{"formula": "Be2CdS2Se", "sg": "Cmc21", "xc": "SCAN", "remark": "doubtful: it includes the strain energy of another functional's geometry", "enthalpy of formation [eV/atom]": -1.0}